- monoclinic SnC2H6F2 (space group P2_1/c): r²SCAN+rVV10, calibrated IS (119Sn) 1.37 mm/s
- cubic SnSb2F12 (space group Pa-3): r²SCAN, calibrated IS (119Sn) 4.74 mm/s